DFT results

| formula | system | functional | remark | ε(+1/0) − E_VBM, a-Si3N4 [eV] | ε(0/-1) − E_VBM, a-Si3N4 [eV] |
|---|---|---|---|---|---|
| dangling bond on a Si atom bonded to three N, with S added, near the interface of SiO2 on Si3N4 | depth in a-Si3N4 = 6.8 Å, relative to interface 1 | TASK | one site in one model; a metastable level in HSE06; a lower structure may be missing; the passivant also bonds to other atoms; its rebonding leaves an atom further out short of a bond; the same calculation in HSE06 missed its lab check | 2.11 | 1.47 |